DFT results

With BLYP, we obtain for orthorhombic TbMnO3 (remark: the highest of several in any direction) a LO(Γ) frequency of 634 cm⁻¹.